Ba2AuS3 (space group Immm, orthorhombic); r2SCAN+rVV10; interband ε2 (0.5 eV): 0.00; interband ε2 (0.75 eV): 0.00; interband ε2 (1 eV): 0.00; interband ε2 (1.25 eV): 0.00; interband ε2 (1.5 eV): 0.05; interband ε2 (2 eV): 0.85